First-principles data

[r²SCAN] orthorhombic Sc2S2Te (space group #71): formation energy from the elements = -1.9 eV atom⁻¹
[PET-OMAD-S (machine-learned potential)] hexagonal YSn3N4 (space group #194): formation energy from the elements = -0.2 eV atom⁻¹
[r²SCAN] tetragonal TiCo4Al5 (space group #123): formation energy from the elements = -0.5 eV atom⁻¹
[r2SCAN+D3(BJ)] cubic double perovskite Sr2WCdO6: formation energy from the elements = -2.6 eV atom⁻¹
[PET-OMAD-S (machine-learned potential)] monoclinic Sc4PTeSeS (space group #10): formation energy from the elements = -1.7 eV atom⁻¹
[r²SCAN] tetragonal ZrTiPt2Pd4 (space group #123): formation energy from the elements = -0.9 eV atom⁻¹
[PET-OMAD-S (machine-learned potential)] rhombohedral Al7As3Bi4 (space group #160): formation energy from the elements = -0.1 eV atom⁻¹
[GGA-PBEsol] In3Lu4Ga (space group P4/mmm): formation energy from the elements = -0.5 eV atom⁻¹